r2SCAN+rVV10 run on substrate-free ZrO2 film with a thickness of 8 cation layers, cut parallel to the (011) plane of the polar Pca21 crystal, polar axis c, with 1 × (O replaced by N on the positive face and H⁺ added on the negative face) per 38 Å² cell (remark: not checked against measurements) finished: specific surface energy (mean of both faces, relative to the crystal and free NH3 and H2O at 0 K) = 2.0 J m-2, relative energy ΔE with the bulk m-phase (P21/c) and isolated NH3 and H2O at 0 K as reference states = 633.8 meV per cation, E(parent bulk) − E(monoclinic P21/c bulk) = 34.8 meV per cation
r2SCAN+rVV10 run on a free-standing (001) film of 6 cation layers cut from tetragonal (P42/nmc) HfO2, indexed on a 3.6 × 3.6 × 5.2 Å cell, with 2 NH3 taken up on each face per 25 Å² cell (remark: not checked against measurements; it may have no barrier to the lower form; only metastable) finished: specific surface energy (mean of both faces, relative to the crystal and free NH3 at 0 K) = 0.6 J m-2, formation energy relative to monoclinic P21/c bulk and gas-phase NH3 at 0 K = 283.3 meV per cation, E_ads per NH3 on the clean slab (negative if exothermic) = -0.941 eV, E − E_min (E_min: lowest energy found for this film) = 108 meV per cation
one-shot HSE06 on r2SCAN+rVV10 orbitals and geometries run on slab model of the monoclinic Hf0.5Zr0.5O2 (010) surface (P21/c, free-standing, 6 cation layers), Hf and Zr in alternate planes, at -1.5% biaxial strain, bare (remark: not checked against measurements) finished: specific surface energy (mean of both faces, relative to the equally strained crystal) = 1.3 J m-2, E_rel (ref. bulk m-phase, P21/c, at zero strain) = 370.9 meV per cation, parent-crystal energy at the film's strain, referenced to the bulk monoclinic P21/c phase at zero strain = 19.0 meV per cation
HSE06 on r2SCAN+rVV10 geometries run on free-standing (01-11) film of 3 cation layers cut from hexagonal (P-3m1) La2O3, indexed on a 3.9 × 3.9 × 6.1 Å cell, bare (remark: not checked against measurements) finished: specific surface energy (mean of both faces) = 0.7 J m-2, energy relative to the bulk hexagonal (P-3m1) phase = 393.7 meV per cation, magnitude of the vacuum-level step across the film = 0.00 eV